DFT results

HfTi2GeO8 (Imm2), at the lattice parameters of HfSn2GeO8 by GGA-PBE -> conduction-band effective mass 0.82 m_e